Calculated properties

TiN (100), bare, reaction [C4H9S]* + Ru(EtCp)2 → EtCp* + [C4H9S]Ru(EtCp) (Ru(EtCp)2 = bis(ethylcyclopentadienyl)ruthenium) at a full inhibitor layer of butanethiol (bound by BuSH → C4H9S* + ½ H2; 5.6 per nm²), 1.78 nm² cell, gas at 10 Pa by transition-state theory on rev-vdW-DF2//r2SCAN+rVV10 (remark: not checked against measurements; from a constrained structure, not a true saddle; its electronic state is in doubt; the reference layer relaxed to a lower form; with estimated vibrations) -> common logarithm of the forward reaction rate coefficient (per second, from the adsorbed state) at 250 °C -62.3
InGaZnO4 (space group P2/m), Tc on Ga's site, Ga and Zn ordered in rows, charge +3, spin 1/2, about Cs symmetry, nucleus: Ga with 4 O at 1.84 to 1.91 Å, 3.3 Å from the atom with the most spin by DFT-HSE06 (remark: the isotropic part lacks core polarization) -> gallium-69 hyperfine parameter along the principal axis of weakest coupling 26.8 MHz, gallium-69 hyperfine parameter along the principal axis of second-strongest coupling 27.4 MHz, ⁶⁹Ga A-tensor eigenvalue of largest magnitude 34.5 MHz
a single Cl adatom on Al(111) by r2SCAN+rVV10 (remark: this method missed its lab check on barriers) -> E_a for hopping along the fast-diffusion direction 0.170 eV
Pbcn HfO2 (111) slab in vacuum (5 cation layers), indexed on a 4.9 × 5.7 × 5.2 Å cell, bare by one-shot HSE06 on r2SCAN+rVV10 orbitals and geometries (remark: not checked against measurements; the k-mesh can miss a band edge) -> mean ionization potential (IP) of the top and bottom surfaces 7.79 eV, EA (average of both surfaces) 2.06 eV, calculated energy band gap (counting any surface states) 5.73 eV
an isolated pair of neutral Be and Ni atoms, lowest electronic state found, spin-unrestricted by scalar-relativistic r2SCAN -> net number of unpaired spins at a separation of 0.8 Å 0.00, net number of unpaired spins at a separation of 0.9 Å 0.00, net number of unpaired spins at a separation of 1 Å 0.00, net number of unpaired spins at a separation of 1.1 Å 0.00, net number of unpaired spins at a separation of 1.2 Å 0.00, net number of unpaired spins at a separation of 1.3 Å 0.00
orthorhombic antipolar HfO2 (space group No. 61, Pbca) containing yttrium on 3.12% and niobium on 3.12% of its cation sites, stress-free, one quasi-random Hf30YNbO64 cell by HSE06 on r2SCAN+rVV10 geometries (remark: not checked against measurements) -> energy above the polar orthorhombic phase (Pca2_1) -12.9 meV per formula unit
gaseous GeH3F, name: fluorogermane by CCSD(T)//ωB97X-D3(BJ) (remark: not checked against measurements) -> adiabatic ionization potential with rearrangement of the cation 10.25 eV
amorphous hydrogenated silicon carbonitride (a-SiCN:H) containing 39 at.% hydrogen (Si36N22C28H54 model), reaction Si-H + HF → Si-F + H2 of one molecule with one Si-H bond, at one 1.5 Å bond picked for a low product, with the attacked Si bonded to 1 H, 2 N and 1 C, and the leaving H to 1 Si by rev-vdW-DF2 on r2SCAN+rVV10 geometries (remark: barely checked against measurements; the glass is a bond-switching model; probably about 0.2 eV too low, to judge by coupled cluster on molecules) -> relative TS energy ΔE_TS (w.r.t. the gas-phase reactant and guest-free glass) 1.00 eV, energy barrier relative to the most stable pre-reaction complex at the bond 1.38 eV
gas-phase ion-pair formation e⁻ + Zn(OH)(Me-amd) → Zn(Me-amd)⁺ + OH⁻ + e⁻, Me-amd: N,N'-dimethylacetamidinato by ωB97M-V//ωB97X-D3(BJ) (remark: not checked against measurements) -> thermochemical threshold at 0 K 9.09 eV
bare molybdenum(110), bis(ethylcyclopentadienyl)ruthenium adsorbed on a full inhibitor layer of acetylacetone (enol) (bound by Hacac → C5H7O2* + ½ H2; 3.3 per nm²), 1.54 nm² cell by transition-state theory on rev-vdW-DF2//r2SCAN+rVV10 (remark: not checked against measurements; with estimated vibrations) -> common logarithm of k_des in s⁻¹ for the molecularly adsorbed species leaving intact at 150 °C 12.7
reaction Ti(N(CH3)2)4(g) + Si2Cl6(g) + H2(g) → TiSi2(s) + 4 CH3NCH2(g) + 6 HCl(g) by RPBE//rev-vdW-DF2 (remark: this method missed its lab check, putting depositions too far uphill) -> electronic energy of reaction 7.99 eV, Gibbs free energy change at 200 °C for gaseous reactants and products each at 1 bar 2.49 eV, Gibbs free energy change at 300 °C for gaseous reactants and products each at 1 bar 1.48 eV, Gibbs free energy change at 400 °C for gaseous reactants and products each at 1 bar 0.48 eV
isolated neutral Sn–W atom pair, lowest electronic state found, relative to the separate atoms by scalar-relativistic MP2 (remark: not checked against measurements; lacks spin-orbit coupling, which matters here) -> V(r = 1.1 Å) 181.3 eV, V(r = 1.2 Å) 118.8 eV, V(r = 1.3 Å) 78.16 eV, V(r = 1.4 Å) 51.21 eV, V(r = 1.5 Å) 33.14 eV, V(r = 1.6 Å) 21.26 eV